Calculated properties

## CsCaMnCl6 (space group C2), neutral chlorine interstitial, 27-atom host supercell
r²SCAN results
greatest distance moved by any host atom: 1.200 Å

## CuGe2P3 (space group Imm2)
SevenNet-l3i5 (machine-learned potential) results
ΔH_f: -0.12 eV atom⁻¹

## La2Y6Ag3Au (space group I4mm)
SOGGA results
ΔH_f: -0.28 eV atom⁻¹

## (110)-oriented PtCu2Al surface (space group F-43m), 6.3 Å thick film
r2SCAN+SOC results
remark: doubtful
near-Fermi-level density of states (DOS, window half-width ≈ 0.2 eV): 0.425 states/eV per atom

## CsIO3 (space group Pmn21), iodine-site germanium, 1-in-6 replacement
r²SCAN results
net μ_spin per cell: 1 μB
largest local spin magnetic moment μ_spin: 0.236 μB

## HfPd4Au4 (space group I4/mmm)
PBEsol results
ΔH_f: -0.45 eV atom⁻¹

## ScVO4 (space group P2/c)
PBEsol results
ΔH_f: -2.91 eV atom⁻¹

## MgAu6Ge (space group P4/mmm), germanium-site arsenic, 1-in-4 replacement
r²SCAN results
near-Fermi-level density of states (DOS, window half-width ≈ 0.4 eV): 0.317 states/eV per atom

## (101)-oriented Y5Au4Al surface (space group P4/mmm), 10.5 Å thick film
r²SCAN results
near-Fermi-level density of states (DOS, window half-width ≈ 0.2 eV): 0.720 states/eV per atom

## potarite (PdHg)
MACE-MPA-0 (machine-learned potential) results
shear modulus (VRH average): 29.69 GPa
polycrystalline Young's modulus (Hill): 81.86 GPa
elastic stiffness coefficient c11: 137.6 GPa
elastic stiffness coefficient c12: 91.18 GPa
elastic stiffness coefficient c13: 106.2 GPa
elastic stiffness coefficient c33: 129.1 GPa

## RhAu7 (space group Fm-3m), gold-site gallium (next to 12 Au), 1-in-28 replacement
HSE06 results
substitution energy E_sub: -0.59 eV

## TiIrP (space group Pnma)
PBEsol results
near-Fermi-level density of states (DOS, window half-width ≈ 0.4 eV): 0.395 states/eV per atom

## Hf3CSb (space group Cmcm), carbon-site boron, 1-in-6 replacement
r²SCAN results
substitution energy E_sub: 0.69 eV

## GaBNP (space group Pmc21), boron-site aluminum, 1-in-8 replacement
PET-OMat-S (machine-learned potential) results
substitution energy E_sub: -0.66 eV

## (010)-oriented Ba2CaUO6 surface (space group P21/c), 6.1 Å thick film
PBEsol results
specific surface energy: 1.07 J m⁻²

## ScRuC2 (space group P4/nmm)
r²SCAN results
lattice constant a: 3.561 Å
lattice parameter c: 7.366 Å
theoretical density: 6.046 g cm⁻³
mean NN distance: 1.776 Å
mean interatomic distance between ruthenium and its 4 nearest neighbouring atoms: 2.143 Å